Simulation summary

According to HSE06 with spin–orbit coupling, an AlP0.0625As0.9375/AlP heterostructure on a (001) AlAs0.1875P0.8125 substrate has a conduction band offset ΔEc (positive if lower in AlP0.0625As0.9375) of -0.180 eV, a valence band offset ΔEv (positive if lower in AlP) of 0.614 eV, a calculated Eg(AlAs0.9375P0.0625) of 1.75 eV and a calculated Eg(AlP) of 2.18 eV.

According to HSE06 with spin–orbit coupling, an Al0.625In0.375P/Al0.4375In0.5625P heterostructure on a (001) Al0.4375In0.5625P substrate has a conduction band offset ΔEc (positive if lower in Al0.625In0.375P) of 0.162 eV, a valence band offset ΔEv (positive if lower in Al0.4375In0.5625P) of -0.0238 eV, a calculated Eg(In0.375Al0.625P) of 2.05 eV and a calculated Eg(In0.5625Al0.4375P) of 2.19 eV.

According to HSE06 with spin–orbit coupling, a CdSe/CdTe heterostructure on a (110) CdSe0.5Te0.5 substrate has a conduction band offset ΔEc (positive if lower in CdSe) of 0.870 eV, a valence band offset ΔEv (positive if lower in CdTe) of -0.772 eV, a calculated Eg(CdSe) of 1.13 eV and a calculated Eg(CdTe) of 1.22 eV.

According to HSE06 with spin–orbit coupling, In0.75Ga0.25As/In0.6875Ga0.3125As on In0.75Ga0.25As(001) has a conduction band offset ΔEc (positive if lower in In0.75Ga0.25As) of 0.0148 eV, a valence band offset ΔEv (positive if lower in In0.6875Ga0.3125As) of -0.0261 eV, a calculated Eg(In0.75Ga0.25As) of 0.423 eV and a calculated Eg(In0.6875Ga0.3125As) of 0.412 eV.

At the HSE06 with spin–orbit coupling level, a Ga0.125In0.875As/Al0.25In0.75As heterostructure on a (001) Al0.25In0.75As substrate shows a conduction band offset ΔEc (positive if lower in Ga0.125In0.875As) of 0.330 eV, a valence band offset ΔEv (positive if lower in Al0.25In0.75As) of 0.168 eV, a calculated Eg(In0.875Ga0.125As) of 0.353 eV and a calculated Eg(In0.75Al0.25As) of 0.851 eV.

At the HSE06 with spin–orbit coupling level, CdSe/Zn0.875Mg0.125Te on ZnTe(001) shows a conduction band offset ΔEc (positive if lower in CdSe) of 1.37 eV, a valence band offset ΔEv (positive if lower in Zn0.875Mg0.125Te) of -0.733 eV, a calculated Eg(CdSe) of 1.38 eV and a calculated Eg(Zn0.875Mg0.125Te) of 2.02 eV.

According to HSE06 with spin–orbit coupling, Hg0.25Cd0.75S/Hg0.5Cd0.5S on InP(001) has a conduction band offset ΔEc (positive if lower in Hg0.25Cd0.75S) of -0.270 eV, a valence band offset ΔEv (positive if lower in Hg0.5Cd0.5S) of -0.171 eV, a calculated Eg(Hg0.25Cd0.75S) of 1.60 eV and a calculated Eg(Hg0.5Cd0.5S) of 1.16 eV.

According to HSE06 with spin–orbit coupling, a GaSb/Al0.9375In0.0625Sb heterostructure on a (001) AlSb substrate has a conduction band offset ΔEc (positive if lower in GaSb) of 0.572 eV, a valence band offset ΔEv (positive if lower in Al0.9375In0.0625Sb) of 0.453 eV, a calculated Eg(GaSb) of 0.466 eV and a calculated Eg(In0.0625Al0.9375Sb) of 1.49 eV.